First-principles data

Within HSE06, Cr in an interstitial position in zincblende SiGe (space group F-43m) (an ordered alloy, charge +1, spin 5/2, about Td symmetry, nucleus: Cr with 4 Si at 2.51 Å and 6 Ge at 2.81 to 2.82 Å, part of the defect and with the most spin) (remark: transition-metal guests' couplings missed their lab check; the orbital term is left out, and may be large) is found to have a ⁵³Cr A-tensor principal component of smallest magnitude of 18.7 MHz, a middle ⁵³Cr hyperfine tensor eigenvalue (ordered by absolute value) of 18.7 MHz, a largest-magnitude principal value of the ⁵³Cr hyperfine tensor of 18.7 MHz and a core spin-polarisation contribution to the ⁵³Cr Fermi contact term of 43.7 MHz.